Simulation summary

Na3LiNb4O12 in C2 by DFT-PBEsol => max. Γ phonon freq. (computed cell) 786.2 cm⁻¹
(010) InGa3As4 surface in Cm, 4.1 Å thin film by DFT-PBEsol (remark: doubtful: it includes the strain energy of another functional's geometry) => E_surf 0.5 J m⁻²